Simulation summary

1. amorphous InGaZnO4 (cooled at 270 K/ps), Zn atom (neighbours O at 1.93, 1.94, 1.98 and 2.02 Å; nearest metal In at 2.93 Å; 3.76 Å from the defect) at an O vacancy (charge +2; the missing O was bonded to 2 In and 2 Zn; nearest metals Zn at 1.6 Å, Zn at 1.9 Å, In at 2.5 Å, In at 2.6 Å and Ga at 3.0 Å): DFT (r2SCAN) (remark: not checked against measurements; a learned potential made the glass; includes a lasting rearrangement of the glass; without the cell's charged background, about 0.2 eV higher per unit of positive charge; with the core hole its sign may differ) Zn 1s XPS binding energy shift (initial-state approximation) referenced to the mean of all Zn sites in the defect-free film -0.36 eV, initial-state chemical shift of the Zn 1s XPS binding energy from the same atom's defect-free value -0.45 eV